Simulation summary

CoMn2(PO4)3 (space group P-1) by r2SCAN+U shifted to the HSE06 gap => long-wavelength index of refraction 1.99, high-frequency dielectric constant ε_∞ 3.97, refractive index at a wavelength of 589 nm 2.29, long-wavelength birefringence 0.126, double refraction for 589 nm light 0.459, direct-transition absorption onset at α = 1 × 10⁴ cm⁻¹ 2.29 eV
monoclinic Ba2ZnBiP (space group P2_1/m, monoclinic) by r2SCAN+rVV10 shifted to the HSE06 gap => long-wavelength index of refraction 3.21, high-frequency dielectric constant ε_∞ 10.3, refractive index at a wavelength of 589 nm 3.59, long-wavelength birefringence 0.780, double refraction for 589 nm light 0.291, direct-transition absorption onset at α = 1 × 10⁴ cm⁻¹ 1.18 eV
tetragonal Sr4CaAu2O8 (space group I4/mmm, tetragonal) by r2SCAN shifted to the HSE06 gap => long-wavelength index of refraction 2.09, high-frequency dielectric constant ε_∞ 4.37, refractive index at a wavelength of 589 nm 2.16, long-wavelength birefringence 0.225, double refraction for 589 nm light 0.264, Abbe number 23
tetragonal CH3CeO7S (space group P4_3, tetragonal) by r2SCAN+U shifted to the HSE06 gap => long-wavelength index of refraction 1.61, high-frequency dielectric constant ε_∞ 2.59, refractive index at a wavelength of 589 nm 1.62, long-wavelength birefringence 0.019, double refraction for 589 nm light 0.020, Abbe number 78
monoclinic gadolinium oxyhydroxide (space group P2_1/m, monoclinic) by r2SCAN shifted to the HSE06 gap => long-wavelength index of refraction 1.88, high-frequency dielectric constant ε_∞ 3.53, refractive index at a wavelength of 589 nm 1.91, long-wavelength birefringence 0.051, double refraction for 589 nm light 0.053, Abbe number 47
orthorhombic Ag5VS4F2 (space group Amm2, orthorhombic) by r2SCAN shifted to the HSE06 gap => long-wavelength index of refraction 2.96, high-frequency dielectric constant ε_∞ 8.77, refractive index at a wavelength of 589 nm 2.81, long-wavelength birefringence 0.329, double refraction for 589 nm light 0.290, direct-transition absorption onset at α = 1 × 10⁴ cm⁻¹ 1.36 eV
cubic LaNiBi (space group F-43m, cubic) by r2SCAN shifted to the HSE06 gap => long-wavelength index of refraction 4.17, high-frequency dielectric constant ε_∞ 17.4, refractive index at a wavelength of 589 nm 4.61, direct-transition absorption onset at α = 1 × 10⁴ cm⁻¹ 1.42 eV, theoretical offset of the absorption onset above the band gap 0.87 eV, direct-transition absorption onset at α = 10 × 10⁴ cm⁻¹ 1.62 eV
trigonal RbBi(SeO4)2 (space group P-3, trigonal) by r2SCAN shifted to the HSE06 gap+SOC => long-wavelength index of refraction 1.79, high-frequency dielectric constant ε_∞ 3.22, refractive index at a wavelength of 589 nm 1.84, long-wavelength birefringence 0.050, double refraction for 589 nm light 0.055, Abbe number 25